First-principles data

DFT-r2SCAN run on K2SrNb6F18 in R-3 finished: Vzz(K) = 1.09 ×10²¹ V/m², EFG asymmetry parameter η at the K site = 0.00, absolute value of eQV_zz/h at the potassium nucleus = 1.58 MHz, position of the highest-frequency peak in the potassium NQR spectrum = 0.792 MHz, Vzz(Sr) = -0.091 ×10²¹ V/m², EFG asymmetry parameter η at the Sr site = 0.00
DFT-r2SCAN run on FeTe₂Ti₆ in P-62m, no. 189 finished: Vzz(Fe) = 7.42 ×10²¹ V/m², EFG asymmetry parameter η at the Fe site = 0.00, Vzz(Te) = -5.99 ×10²¹ V/m², EFG asymmetry parameter η at the Te site = 0.00
DFT-r2SCAN run on AcCdOP in P4/nmm, no. 129 finished: Vzz(Ac) = 25.0 ×10²¹ V/m², EFG asymmetry parameter η at the Ac site = 0.00, Vzz(Cd) = -1.55 ×10²¹ V/m², EFG asymmetry parameter η at the Cd site = 0.00, Vzz(P) = 0.74 ×10²¹ V/m², EFG asymmetry parameter η at the P site = 0.00
DFT-r2SCAN run on Ba2MgGa3 in Cm finished: Vzz(Mg) = 0.33 ×10²¹ V/m², EFG asymmetry parameter η at the Mg site = 0.03, absolute value of eQV_zz/h at the magnesium nucleus = 1.61 MHz, position of the highest-frequency peak in the magnesium NQR spectrum = 0.482 MHz